PBEsol on HSE06 geometries run on alpha-Al2O3 (R-3c), Cl on O's site next to Ga on Al's site, charge +2, spin 1/2, about C1 symmetry, nucleus: Al with 6 O at 1.81 to 2.02 Å, 1.86 Å from the atom with the most spin (remark: the isotropic part lacks core polarization) finished: ²⁷Al isotropic hyperfine coupling constant = -17.8 MHz, b(²⁷Al) = (A∥ − A_iso)/2 = 0.44 MHz
DFT-HSE06 run on wurtzite aluminum nitride (No. 186), K at the Al position, charge +1, spin 3/2, about C3v symmetry, nucleus: Al with 4 N at 1.86 to 1.91 Å, 1.91 Å from the atom with the most spin, mean of 3 alike (remark: a state with opposed spins is lower; the ground state is unsure; the isotropic part lacks core polarization) finished: ²⁷Al isotropic hyperfine coupling constant = -7.59 MHz, b(²⁷Al) = (A∥ − A_iso)/2 = 0.25 MHz